Simulation summary

With RPBE on r²SCAN+rVV10 geometries, we obtain for one Ir atom on free-standing graphene with a divacancy whose 4 rim atoms are replaced by N (remark: the same calculation in r2SCAN+rVV10 missed its lab check) a binding energy (at its deepest site, against the free atom, positive if bound) of 7.15 eV and an energy relative to an adatom on the pristine sheet (at its deepest site) of -6.50 eV.

Calculations on Zr single atom + 2 V_S2 (adjacent columns) in free-standing 1H-MoS₂ monolayer with rev-vdW-DF2 on r²SCAN+rVV10 geometries (remark: the same calculation in r2SCAN+rVV10 missed its lab check; a lower state that displaces an atom of the sheet isn't counted) yield a binding energy (at its deepest site, against the free atom, positive if bound) of 7.02 eV and an energy relative to an adatom on the pristine sheet (at its deepest site) of -3.61 eV.

Calculations on the B–B interstitial–interstitial complex in copper (Cu) [Fm3̄m] (supercell size: 108 sites) with PBEsol on rescaled r²SCAN geometries (remark: not checked against measurements; the lone B has another site of nearly the same energy; the interaction reaches far, so further shells and periodic images may matter) yield a binding energy (of the most stable configuration found, positive if they attract) of 0.365 eV.

With RPBE on r²SCAN+rVV10 geometries, we obtain for one Pb atom on a freestanding ML h-BN membrane with a single B-site vacancy (V_B) (remark: the same calculation in r2SCAN+rVV10 missed its lab check) a binding energy (at its deepest site, against the free atom, positive if bound) of 5.79 eV, an energy relative to the free atom (at the transition state for passing through) of -1.32 eV, an energy relative to an adatom on the pristine sheet (at its deepest site) of -5.78 eV and an energy relative to an adatom on the pristine sheet (at the transition state for passing through) of -1.30 eV.

With r²SCAN+rVV10, we obtain for one Pt atom on free-standing graphene with a hexavacancy (one ring removed) (remark: this method missed its lab check) a binding energy (at its deepest site, against the free atom, positive if bound) of 8.36 eV, an energy relative to bulk Pt (at its deepest site) of -2.25 eV and an energy relative to an adatom on the pristine sheet (at its deepest site) of -6.61 eV.

With r²SCAN+rVV10, we obtain for one iron atom on free-standing monolayer 1H-WSe₂ with a vacancy of one tungsten and three of its selenium neighbours (cut from the upper face) (remark: this method missed its lab check) a binding energy (at its deepest site, against the free atom, positive if bound) of 5.14 eV, an energy relative to bulk Fe (at its deepest site) of -0.26 eV and an energy relative to an adatom on the pristine sheet (at its deepest site) of -3.86 eV.

With r²SCAN+rVV10 on rev-vdW-DF2 geometries, we obtain for one Hf atom on defect-free freestanding single-layer 1H-NbS₂ (remark: this method missed its lab check; noisy, as this method makes the sheet falsely magnetic) a binding energy (at its deepest site, against the free atom, positive if bound) of 7.52 eV and an energy relative to the free atom (at the transition state for passing through) of -4.24 eV.

With DFT (r2SCAN), we obtain for interstitial H paired with Ti substituting for Al in aluminum (Al) [Fm3̄m] (108-site supercell, pair separation 3.42 Å, 2 common host neighbors, H coordinated by 4 Al) (remark: not checked against measurements; may not be converged with the k-mesh) a binding energy (positive if they attract) of 0.045 eV.

Calculations on one Rh atom on defect-free freestanding single-layer 1T-HfSe₂ with r²SCAN+rVV10 (remark: this method missed its lab check) yield a binding energy (at its deepest site, against the free atom, positive if bound) of 4.10 eV and an energy relative to bulk Rh (at its deepest site) of 1.68 eV.

With RPBE on r²SCAN+rVV10 geometries, we obtain for one Na atom on free-standing monolayer 1H-MoS2 with Nb in place of one Mo (remark: the same calculation in r2SCAN+rVV10 missed its lab check) a binding energy (at its deepest site, against the free atom, positive if bound) of 2.80 eV, an energy relative to the free atom (at the transition state for passing through) of 6.83 eV, an energy relative to an adatom on the pristine sheet (at its deepest site) of -1.93 eV and an energy relative to an adatom on the pristine sheet (at the transition state for passing through) of 7.70 eV.

With r²SCAN+rVV10, we obtain for single Cr atom on freestanding monolayer h-BN with a tetravacancy (one N and its three nearest neighbours missing) (remark: this method missed its lab check) a binding energy (at its deepest site, against the free atom, positive if bound) of 8.09 eV, an energy relative to bulk Cr (at its deepest site) of -4.34 eV and an energy relative to an adatom on the pristine sheet (at its deepest site) of -7.83 eV.

Calculations on one Sc atom on free-standing single-layer h-BN from which one hexagonal ring of six atoms is removed with HSE06+rVV10 on r²SCAN+rVV10 geometries (remark: the same calculation in r2SCAN+rVV10 missed its lab check) yield a binding energy (at its deepest site, against the free atom, positive if bound) of 7.06 eV and an energy relative to an adatom on the pristine sheet (at its deepest site) of -6.78 eV.

Calculations on one Pb atom on unsupported monolayer 1H-MoS₂ with a 21.8° tilt boundary of pentagon-heptagon pairs, S-S bonded with HSE06+rVV10 on r²SCAN+rVV10 geometries (remark: the same calculation in r2SCAN+rVV10 missed its lab check) yield a binding energy (at its deepest site, against the free atom, positive if bound) of 2.70 eV, an energy relative to the free atom (at the transition state for passing through) of -0.11 eV, an energy relative to an adatom on the pristine sheet (at its deepest site) of -1.60 eV and an energy relative to an adatom on the pristine sheet (at the transition state for passing through) of 0.99 eV.

Calculations on one Pb atom on free-standing monolayer 1H-TaS2 with one Ta vacancy with r²SCAN+rVV10 on rev-vdW-DF2 geometries (remark: this method missed its lab check; noisy, as this method makes the sheet falsely magnetic) yield a binding energy (at its deepest site, against the free atom, positive if bound) of 4.68 eV, an energy relative to the free atom (at the transition state for passing through) of -3.73 eV, an energy relative to an adatom on the pristine sheet (at its deepest site) of -1.28 eV and an energy relative to an adatom on the pristine sheet (at the transition state for passing through) of -0.32 eV.

Calculations on one Mn adatom on free-standing graphene with an isolated C vacancy at a biaxial tensile strain of 6% with RPBE on r²SCAN+rVV10 geometries (remark: the same calculation in r2SCAN+rVV10 missed its lab check) yield a binding energy (at its deepest site, against the free atom, positive if bound) of 6.68 eV, an energy relative to the free atom (at the transition state for passing through) of -5.74 eV, an energy relative to an adatom on the pristine sheet (at its deepest site) of -6.48 eV and an energy relative to an adatom on the pristine sheet (at the transition state for passing through) of -5.54 eV.

With RPBE-D3(0) on r²SCAN+rVV10 geometries, we obtain for unsupported single-layer h-BN containing one N monovacancy (V_N) with a single B atom on it (the relaxed defect's two sides differ, and one is called the upper) (remark: barely checked against measurements) a binding energy (at its deepest site, against the free atom, positive if bound) of 6.42 eV and an energy relative to an adatom on the pristine sheet (at its deepest site) of -5.85 eV.

Calculations on one Pd atom adsorbed on a freestanding 1H-MoS₂ monolayer bearing one upper-surface V_S, at 4% biaxial tension with rev-vdW-DF2 on r²SCAN+rVV10 geometries (remark: the same calculation in r2SCAN+rVV10 missed its lab check) yield a binding energy (at its deepest site, against the free atom, positive if bound) of 4.47 eV, an energy relative to the free atom (at the transition state for passing through) of -0.44 eV, an energy relative to an adatom on the pristine sheet (at its deepest site) of -1.90 eV and an energy relative to an adatom on the pristine sheet (at the transition state for passing through) of 2.13 eV.

Calculations on one Al atom on a freestanding ML h-BN membrane with a single B-site vacancy (V_B) with HSE06+rVV10 on r²SCAN+rVV10 geometries (remark: the same calculation in r2SCAN+rVV10 missed its lab check) yield a binding energy (at its deepest site, against the free atom, positive if bound) of 11.38 eV, an energy relative to the free atom (at the transition state for passing through) of -11.11 eV, an energy relative to an adatom on the pristine sheet (at its deepest site) of -11.06 eV and an energy relative to an adatom on the pristine sheet (at the transition state for passing through) of -10.78 eV.

With rev-vdW-DF2 on r²SCAN+rVV10 geometries, we obtain for one chlorine atom on defect-free free-standing hexagonal bilayer SiO₂ (remark: barely checked against measurements) a binding energy (at its deepest site, against the free atom, positive if bound) of 0.39 eV and an energy relative to ½ Cl2 (at its deepest site) of 1.02 eV.

Calculations on one Co atom on free-standing pristine monolayer h-BN, at 2% biaxial tension with r²SCAN+rVV10 (remark: this method missed its lab check) yield a binding energy (at its deepest site, against the free atom, positive if bound) of 0.83 eV, an energy relative to the free atom (at the transition state for passing through) of 4.32 eV, an energy relative to bulk Co (at its deepest site) of 4.06 eV and an energy relative to bulk Co (at the transition state for passing through) of 9.21 eV.

Calculations on one Zn atom on free-standing graphene with a single C vacancy with rev-vdW-DF2 on r²SCAN+rVV10 geometries (remark: the same calculation in r2SCAN+rVV10 missed its lab check) yield a binding energy (at its deepest site, against the free atom, positive if bound) of 1.24 eV, an energy relative to the free atom (at the transition state for passing through) of 0.59 eV, an energy relative to an adatom on the pristine sheet (at its deepest site) of -1.11 eV and an energy relative to an adatom on the pristine sheet (at the transition state for passing through) of 0.72 eV.

With RPBE on r²SCAN+rVV10 geometries, we obtain for single Nb atom on freestanding monolayer h-BN with a divacancy (remark: the same calculation in r2SCAN+rVV10 missed its lab check) a binding energy (at its deepest site, against the free atom, positive if bound) of 8.43 eV, an energy relative to the free atom (at the transition state for passing through) of -7.33 eV, an energy relative to an adatom on the pristine sheet (at its deepest site) of -7.97 eV and an energy relative to an adatom on the pristine sheet (at the transition state for passing through) of -6.86 eV.

With RPBE on r²SCAN+rVV10 geometries, we obtain for Hf single atom + V_Se(top) + V_Se(bottom), same column, in free-standing 1H-MoSe₂ monolayer (remark: the same calculation in r2SCAN+rVV10 missed its lab check) a binding energy (at its deepest site, against the free atom, positive if bound) of 5.17 eV, an energy relative to the free atom (at the transition state for passing through) of -2.83 eV, an energy relative to an adatom on the pristine sheet (at its deepest site) of -3.70 eV and an energy relative to an adatom on the pristine sheet (at the transition state for passing through) of -1.36 eV.

With rev-vdW-DF2 on r²SCAN+rVV10 geometries, we obtain for one Fe atom on free-standing monolayer 1H-MoS2 with one S vacancy in the upper face (remark: the same calculation in r2SCAN+rVV10 missed its lab check) a binding energy (at its deepest site, against the free atom, positive if bound) of 3.67 eV, an energy relative to the free atom (at the transition state for passing through) of -0.73 eV, an energy relative to an adatom on the pristine sheet (at its deepest site) of -1.38 eV and an energy relative to an adatom on the pristine sheet (at the transition state for passing through) of 1.56 eV.

Calculations on the substitutional In-Pt pair (both on Ag sites) in silver (Ag) [Fm3̄m] (cell with 108 lattice sites, actual separation 5.03 Å, nominal site separation 5.03 Å, 2 mutual host neighbours) with RPBE on rescaled r²SCAN geometries (remark: the same calculation in r2SCAN missed its lab check on indium's pairs in Cu and Ag; may not be converged with the k-mesh) yield a binding energy (positive if they attract) of -0.017 eV.

Calculations on one Pt atom on free-standing monolayer 1H-WSe2 with two Se vacancies, one in each face and as close as they can be with r²SCAN+rVV10 (remark: this method missed its lab check) yield a binding energy (at its deepest site, against the free atom, positive if bound) of 5.56 eV, an energy relative to bulk Pt (at its deepest site) of 0.55 eV and an energy relative to an adatom on the pristine sheet (at its deepest site) of -2.87 eV.

Calculations on one Ni atom on defect-free freestanding single-layer 1T-HfS₂ with r²SCAN+rVV10 (remark: this method missed its lab check) yield a binding energy (at its deepest site, against the free atom, positive if bound) of 4.22 eV, an energy relative to the free atom (at the transition state for passing through) of -1.61 eV, an energy relative to bulk Ni (at its deepest site) of 0.63 eV and an energy relative to bulk Ni (at the transition state for passing through) of 3.24 eV.

Calculations on one Sb atom on defect-free freestanding single-layer 1H-MoSe₂ with r²SCAN+rVV10 (remark: this method missed its lab check) yield a binding energy (at its deepest site, against the free atom, positive if bound) of 0.29 eV, an energy relative to the free atom (at the transition state for passing through) of 4.32 eV, an energy relative to bulk Sb (at its deepest site) of 2.51 eV and an energy relative to bulk Sb (at the transition state for passing through) of 7.11 eV.

With r²SCAN+rVV10, we obtain for lone Ti adatom on a suspended 1H-MoS₂ sheet, one layer thick, strained 2% in biaxial tension, with two nearest S vacancies on opposite surfaces (remark: this method missed its lab check) a binding energy (at its deepest site, against the free atom, positive if bound) of 5.10 eV, an energy relative to the free atom (at the transition state for passing through) of -2.32 eV, an energy relative to bulk Ti (at its deepest site) of -0.22 eV, an energy relative to bulk Ti (at the transition state for passing through) of 2.56 eV, an energy relative to an adatom on the pristine sheet (at its deepest site) of -2.48 eV and an energy relative to an adatom on the pristine sheet (at the transition state for passing through) of 0.30 eV.

With r²SCAN+rVV10, we obtain for one Hf atom on unsupported monolayer 1H-MoS₂ with a 21.8° tilt boundary of pentagon-heptagon pairs, Mo-Mo bonded (remark: this method missed its lab check) a binding energy (at its deepest site, against the free atom, positive if bound) of 6.99 eV, an energy relative to the free atom (at the transition state for passing through) of -5.44 eV, an energy relative to bulk Hf (at its deepest site) of -0.31 eV, an energy relative to bulk Hf (at the transition state for passing through) of 1.25 eV, an energy relative to an adatom on the pristine sheet (at its deepest site) of -4.20 eV and an energy relative to an adatom on the pristine sheet (at the transition state for passing through) of -2.64 eV.

With rev-vdW-DF2 on r²SCAN+rVV10 geometries, we obtain for one Na atom on defect-free freestanding single-layer 1H-WS₂ (remark: the same calculation in r2SCAN+rVV10 missed its lab check) a binding energy (at its deepest site, against the free atom, positive if bound) of 0.76 eV and an energy relative to the free atom (at the transition state for passing through) of 8.03 eV.

With DFT (r2SCAN), we obtain for the N-O pair (interstitial N and interstitial O) in Rh [Fm-3m] (108-site supercell, 4.14 Å apart, sharing no host neighbours, N beside 6 Rh, O beside 4 Rh) (remark: not checked against measurements) a binding energy (positive if they attract) of 0.040 eV.